ωB97M-V//ωB97X-D3(BJ) run on the gas-phase abstraction Nb((CH3)3CN)(N(CH3)2)3 + OH → Nb((CH3)3CN)(CH3NCH2)(N(CH3)2)2 + H2O (remark: this method missed its lab check on transition metals' reaction enthalpies) finished: enthalpy of reaction at 298 K = -120.2 kJ/mol, free enthalpy of reaction Δ_rG at 100 °C and 1 bar = -131.4 kJ/mol, free enthalpy of reaction Δ_rG at 200 °C and 1 bar = -134.2 kJ/mol, free enthalpy of reaction Δ_rG at 300 °C and 1 bar = -137.0 kJ/mol, free enthalpy of reaction Δ_rG at 400 °C and 1 bar = -139.8 kJ/mol
PBE0-D3(BJ)//ωB97X-D3(BJ) run on the gas-phase protolysis GaF3 + HBr → GaBrF2 + HF finished: enthalpy of reaction at 298 K = -50.1 kJ/mol
PW6B95-D3(BJ)//ωB97X-D3(BJ) run on gas-phase reaction SiBr₄ + CH₃SH → SiBr₃SCH₃ + HBr finished: enthalpy of reaction at 298 K = 13.7 kJ/mol
ωB97M-V//ωB97X-D3(BJ) run on the gas-phase oxidative addition Mo(CH2CHCHCH2)2 + Si2H6 → Mo(CH2CHCHCH2)2(SiH3)2 (remark: this method missed its lab check on transition metals' reaction enthalpies; a species has a lower, rearranged form; the bond is only partly broken in the product) finished: enthalpy of reaction at 298 K = -157.2 kJ/mol, free enthalpy of reaction Δ_rG at 100 °C and 1 bar = -79.1 kJ/mol, free enthalpy of reaction Δ_rG at 200 °C and 1 bar = -57.8 kJ/mol, free enthalpy of reaction Δ_rG at 300 °C and 1 bar = -36.5 kJ/mol, free enthalpy of reaction Δ_rG at 400 °C and 1 bar = -15.3 kJ/mol
CCSD(T)//ωB97X-D3(BJ) run on vapor-phase conversion of WOF₄ and Ga(CH₃)₃ into WO(CH₃)F₃ and Ga(CH₃)₂F by exchange of ligands (remark: not checked against measurements) finished: enthalpy of reaction at 298 K = 7.0 kJ/mol
PW6B95-D3(BJ)//ωB97X-D3(BJ) run on gas-phase protolytic ligand exchange between ZrF₄ and CH₃CH(CH₃)OH forming Zr(CH₃CH(CH₃)O)F₃ and HF (remark: the same calculation in ωB97M-V missed its lab check on transition metals' reaction enthalpies) finished: enthalpy of reaction at 298 K = 22.8 kJ/mol
r2SCAN-D4//ωB97X-D3(BJ) run on gas-phase Cp protonolysis RuEtCp(CO)2 + HBr → Ru(C₂H₅)Br(CO)₂ + CpH (remark: the same calculation in ωB97M-V missed its lab check on transition metals' reaction enthalpies) finished: enthalpy of reaction at 298 K = 75.3 kJ/mol
PBE0-D3(BJ)//ωB97X-D3(BJ) run on gas-phase OA reaction Rh(hfac)(CO)₂ + NH₃ ⟶ RhH(hfac)(NH₂)(CO)₂, hfac: hexafluoroacetylacetonate (remark: the same calculation in ωB97M-V missed its lab check on transition metals' reaction enthalpies) finished: enthalpy of reaction at 298 K = 118.0 kJ/mol
ωB97M-V//ωB97X-D3(BJ) run on gas-phase oxidative addition CuCp + HCl → CuHCpCl (remark: this method missed its lab check on transition metals' reaction enthalpies; a species has a lower, rearranged form; the path may end in a higher isomer of the product; a species is a high-lying triplet, not what would really form) finished: enthalpy of reaction at 298 K = 92.2 kJ/mol, free enthalpy of reaction Δ_rG at 100 °C and 1 bar = 127.0 kJ/mol, free enthalpy of reaction Δ_rG at 200 °C and 1 bar = 137.2 kJ/mol, free enthalpy of reaction Δ_rG at 300 °C and 1 bar = 147.3 kJ/mol, free enthalpy of reaction Δ_rG at 400 °C and 1 bar = 157.4 kJ/mol
PBE0-D3(BJ)//ωB97X-D3(BJ) run on gas-phase reaction WBr₅ + N₂H₄ → W(NH₂NH)Br₄ + HBr (remark: the same calculation in ωB97M-V missed its lab check on transition metals' reaction enthalpies; strong spin-orbit coupling is left out) finished: enthalpy of reaction at 298 K = -45.2 kJ/mol
ωB97M-V//ωB97X-D3(BJ) run on the gas-phase ligand exchange W((CH3)3CN)2(N(CH3)2)2 + SiH2Cl2 → W((CH3)3CN)2(N(CH3)2)Cl + SiH2ClN(CH3)2 (remark: not checked against measurements) finished: enthalpy of reaction at 298 K = -46.2 kJ/mol, free enthalpy of reaction Δ_rG at 100 °C and 1 bar = -49.2 kJ/mol, free enthalpy of reaction Δ_rG at 200 °C and 1 bar = -50.1 kJ/mol, free enthalpy of reaction Δ_rG at 300 °C and 1 bar = -50.9 kJ/mol, free enthalpy of reaction Δ_rG at 400 °C and 1 bar = -51.8 kJ/mol
r2SCAN-D4//ωB97X-D3(BJ) run on vapor-phase conversion of TaH(CH₃)₂Cl₂ and AlH₃ into TaH₂(CH₃)Cl₂ and AlH₂(CH₃) by exchange of ligands (remark: not checked against measurements) finished: enthalpy of reaction at 298 K = 4.8 kJ/mol